Simulation summary

1. Co2Zn11 (I-43m), neutral Zn vacancy (site 2 of 3), 26-atom cell: PBEsol density of states N(E) averaged over approximately E_F ± 0.4 eV 0.480 states/eV per atom, spin polarization near the Fermi level -17.58 %, M_tot per cell 1.601 μB, largest local spin magnetic moment μ_spin 0.460 μB
2. LiInO (P4/mmm), Co_Li, 25% Co doping: PBEsol (remark: doubtful) density of states N(E) averaged over approximately E_F ± 0.4 eV 0.433 states/eV per atom, spin polarization near the Fermi level -55.13 %
3. δ-molybdenum mononitride (P6₃mc), S_N (site 2 of 2), 1 in every 16 substituted: PBEsol (remark: doubtful: the average over energy may be far from the value at the Fermi level itself, and can even change the other way) density of states N(E) averaged over approximately E_F ± 0.4 eV 0.431 states/eV per atom
4. Ta₂Ti₂C₃ (R3m), neutral Vac_C (site 2 of 3), 28-site supercell: PBEsol (remark: doubtful: the average over energy may be far from the value at the Fermi level itself, and can even change the other way) density of states N(E) averaged over approximately E_F ± 0.4 eV 0.577 states/eV per atom
5. GaCuSSe (P3m1): BLYP density of states N(E) averaged over approximately E_F ± 0.4 eV 0.256 states/eV per atom
6. Ti4Al2CN (P-3m1), Fe substituting for Al, 1 in 8: PBE (remark: doubtful) density of states N(E) averaged over approximately E_F ± 0.4 eV 0.566 states/eV per atom
7. K2AgBiSb2 (P-4m2): PW91 density of states N(E) averaged over approximately E_F ± 0.4 eV 0.145 states/eV per atom
8. GeSi₄C (P3m1), Bi_Ge, 1 in every 4, with -2% equibiaxial strain parallel to (0001) in the ordered crystal's frame: PBE density of states N(E) averaged over approximately E_F ± 0.4 eV 0.215 states/eV per atom